rhombohedral C1 Sn1 Zr2 (R-3m, no. 166) (same cell size and shape as Ti2CSn) was studied in optB86b-vdW, where its electronic density of states near the Fermi level (within about 0.2 eV) equals 0.372 states/eV per atom and its average vF equals 5.294 10⁵ m/s.